{"compound": "sodium lithium copper hydride NaLiCuH3", "space_group": "No. 11", "method": "r2SCAN", "convex hull distance ΔE_hull [meV per atom]": 65, "cohesive energy Ec [eV/atom]": 2.46, "crystallographic density Dx [g/cc]": 2.34}
{"compound": "calcium yttrium fluoride Ca13Y6F43", "space_group": "No. 146", "method": "r2SCAN", "convex hull distance ΔE_hull [meV per atom]": 20, "cohesive energy Ec [eV/atom]": 5.74, "crystallographic density Dx [g/cc]": 3.94}
{"compound": "C8H18BBr2NO2", "space_group": "P-1", "method": "r2SCAN+rVV10", "convex hull distance ΔE_hull [meV per atom]": 169, "cohesive energy Ec [eV/atom]": 4.20, "crystallographic density Dx [g/cc]": 1.79}
{"compound": "antifluorite Rb2Se", "space_group": "Fm-3m", "observed": "cohesive energy 2.78 eV per atom (heats of formation), density 3.16 g/cm³ (cubic)", "method": "r2SCAN+rVV10", "convex hull distance ΔE_hull [meV per atom]": 0.0, "cohesive energy Ec [eV/atom]": 2.72, "crystallographic density Dx [g/cc]": 3.27}